Computed values

Formula, Space group, Method, Minimum coincidence cell area A_min on Si(001) (misfit ≤ 2%) [Å²], Lattice mismatch strain with Si(001) at the best simple match [%]
Al2Si2O7, C2/c, r2SCAN meta-GGA, 237, 10.2
ThSiO4, P21/c, r2SCAN meta-GGA, 237, 10.3